Computed values

rock-salt ScSb (Fm-3m), (001) surface, 17.7 Å film / PBE / electron work function 4.3 eV
HfSnO4 (Cmmm, orthorhombic), neutral Va(O) (next to 1 Hf and 2 Sn), supercell size: 24 atoms, reference: pure elements / r2SCAN (remark: doubtful: it includes the strain energy of another functional's geometry) / formation energy 5.0 eV
TiO2(B), (100) facet, 5.8 Å thick / PBEsol / CBM depth below vacuum 4.6 eV [experiment: TiO2 (phase not stated): electron affinity = 4 eV]
Pd3AgCu2Sn2 (Pm, monoclinic) / PBE / E_f -0.3 eV atom⁻¹
MgCdS2(11-20) slab (P3m1, trigonal), 6.1 Å thick / r2SCAN / average distance from each atom to its closest neighbor 2.420 Å / vertical distance between the film's topmost and bottommost nuclei 4.435 Å / minimum distance between any two atoms 2.370 Å
InTe (C2/m, monoclinic) / r2SCAN+rVV10 (remark: doubtful: it includes the strain energy of another functional's geometry) / E_f -0.4 eV atom⁻¹ [experiment: InTe (I4/mcm): formation enthalpy = -17.2 kcal/mol (298 K)]
Al2AsSb(11-20) slab (R3m, rhombohedral), 10.6 Å thick / PBE / calculated E_g^dir 1.077 eV
GaAl2Sb3(11-20) slab (P3m1, trigonal), 8.7 Å thick / PBEsol / specific surface energy 0.6 J m⁻²